| Crystal | Case | Theory | Remark | Result |
|---|---|---|---|---|
| the aqueous cleavage of the Si-O bond of Si(OH)F2-OSiH3 (a cluster model of SiO2) by H2F3⁻ | 3 further explicit waters, etchant at 1 mol/L, an alternative to the lowest path found, associative path | r2SCAN-D4/SMD//B3LYP-D4 | this method missed its lab check | Gibbs energy barrier at 25 °C (largest rise from the reactants or any minimum reached first) 30.8 kJ/mol |
| CH3CH2CH2CH on Al/Sc-terminated Al3Sc(111) | - | rev-vdW-DF2 | this method missed its lab check | formation energy (against CH4(g) and H2(g)) 2.13 eV |